First-principles data

We ran r2SCAN with HSE06 band edges on Re on Si's site in alpha-Si3N4 [P31c] (on the 6c site with 4 N neighbours at a mean 1.74 Å) and found that its zero-phonon line for electron capture in charge state +1 is 3.52 eV, its E_rel (e⁻ capture at q = +1) is 0.59 eV, its average vibrational quantum for electron capture by a centre of charge +1 is 98 meV, its lower-bound Huang-Rhys factor for capture of an electron by the defect with charge +1 is 6.1, its classical electron capture barrier ΔE_b (initial charge +1) is 3.62 eV and its 300 K emission peak width (FWHM) for capture of a CBM electron by the +1 charge state is 0.58 eV.
When a P(Zr) center in triclinic HfZrO4 [P-1, No. 2] (ordered alloy) is calculated with r2SCAN with HSE06 band edges (remark: this method missed its lab check on levels), the E_ZPL (hole capture, initial charge -1) is 2.73 eV, the structural relaxation energy after a defect of charge -1 captures a hole is 1.17 eV, the average phonon energy for hole capture in charge state -1 is 73 meV, the lower bound to the Huang-Rhys S factor for hole capture at a centre in charge state -1 is 16.0, the classical activation barrier to radiationless hole capture at a centre of charge -1 is 0.52 eV and the FWHM at 300 K of the luminescence from hole capture by a centre of charge -1 is 0.73 eV.